[ωB97M-V//PBE0-D3(BJ)] gas-phase reaction MoF5(hmds) → MoF5 + hmds, hmds: bis(trimethylsilyl)amido (remark: not checked against measurements; unsure, as CCSD(T) disagrees): bond dissociation energy at 298 K (as an enthalpy) = 226.1 kJ/mol, Gibbs energy change on reaction at 298 K and 1 bar = 154 kJ/mol, Gibbs energy change on reaction at 500 K and 1 bar = 106 kJ/mol, Gibbs energy change on reaction at 700 K and 1 bar = 59 kJ/mol
[PBEsol] monoclinic hafnium oxide (P2_1/c): minimum principal value of the onsite force-constant tensor Φ_ii of the hafnium atom = 23.0 eV/Å², middle eigenvalue of the on-site force-constant matrix of Hf = 24.4 eV/Å², Hf self-force constant along the stiffest principal axis = 24.5 eV/Å²
[vdW-DF2] EtOH adsorbed on bare NiAl(110), 1.08 intact molecules per nm² (remark: the same calculation in r2SCAN+rVV10 missed its lab check): adsorption energy, negative when adsorption is favourable = -0.59 eV
[r2SCAN] amorphous InGaZnO4, O atom (bonded to 2 In and 1 Zn; 3.62 Å from the defect) at an O vacancy holding two H (charge +2; as one H on metal and a hydroxyl; the missing O was bonded to 2 In and 1 Zn; nearest metals In at 2.0 Å, In at 2.3 Å, Zn at 2.7 Å, Ga at 3.4 Å and Ga at 3.6 Å) (remark: not checked against measurements; a learned potential made the glass; the structure isn't a minimum in HSE06; without the cell's charged background, about 0.2 eV higher per unit of positive charge; with the core hole its sign may differ): initial-state chemical shift of the O 1s binding energy from its mean in the defect-free film = -0.35 eV, initial-state oxygen 1s core-electron binding energy minus that of the same atom without the defect = -0.09 eV